DFT results

Zr3Ge2 (No. 127), Nb substitutional on Zr (4-fold site), site fraction 1/18 by HSE → substitution energy E_sub 0.35 eV
PdAl2 (No. 225), In substitutional on Al, site fraction 1/32 by GGA-PBEsol → substitution energy E_sub 0.55 eV
Ag5Cu4 (No. 146), Li substitutional on Ag (site 1 of 3), site fraction 1/20 by r2SCAN+SOC (remark: doubtful: it includes the strain energy of another functional's geometry) → substitution energy E_sub -0.44 eV
TiRuFeAl (No. 216), Cu substitutional on Ru, site fraction 1/8 by SevenNet-0 (machine-learned potential) → substitution energy E_sub 1.09 eV
B2 ScAu, Hf substitutional on Sc, site fraction 1/16 by r2SCAN-L (remark: doubtful: it includes the strain energy of another functional's geometry) → substitution energy E_sub 0.86 eV
ordered InP0.5Sb0.5 (No. 6), Pb substitutional on In (site 4 of 6), site fraction 1/12 by PET-OMAD-S (machine-learned potential) → substitution energy E_sub 1.02 eV
Ba3Cu2Fe2O5Se2 (No. 69), Pb substitutional on Cu, site fraction 1/4 by r²SCAN (remark: not the ground state) → substitution energy E_sub 1.51 eV
Cu4O3 (No. 141), Li substitutional on Cu (4-fold site), site fraction 1/16 by GGA-PBEsol (remark: doubtful: it relaxed to a cell whose proportions differ from the given one's by over 8%) → substitution energy E_sub -2.45 eV
NpH3 (No. 164), Y substitutional on Np, site fraction 1/12 by optPBE-vdW (remark: doubtful: it includes the strain energy of another functional's geometry) → substitution energy E_sub -1.60 eV
Ag4Cu5 (Cm), Co substituting for Cu (site 2 of 5), 1 in 20 by r²SCAN → substitution energy E_sub 0.65 eV
hcp Co (No. 194), Sn on a lattice site, site fraction 1/36 by SevenNet-l3i5 (machine-learned potential) → substitution energy E_sub 0.46 eV
CoSi4 (No. 152), As substitutional on Si (site 2 of 3), site fraction 1/24 by GGA-PBEsol → substitution energy E_sub 0.29 eV